Calculations on GeSiCSn(11-20) (space group P3m1) (3.7 Å slab) with r2SCAN meta-GGA (remark: doubtful: it includes the strain energy of another functional's geometry) yield a surface energy of 0.9 J/m².
With DFT (PBEsol), we obtain for P incorporated on the S sublattice (next to 1 Cd and 3 Hg) in CdHgS2 (space group P3m1) (1 of 18 replaced) a substitution energy of 1.5 eV.
Calculations on an atomically thin sheet of CdTiCl6 (space group C2) (2-layer) with HSEsol yield an electron affinity of 5.5 eV.
With DFT (PBEsol), we obtain for Co incorporated on the Si sublattice (next to 2 C) in CSi3 (space group P-4m2) (1 of 24 replaced) a density of states within about 0.4 eV of the Fermi level of 0.243 states/eV per atom.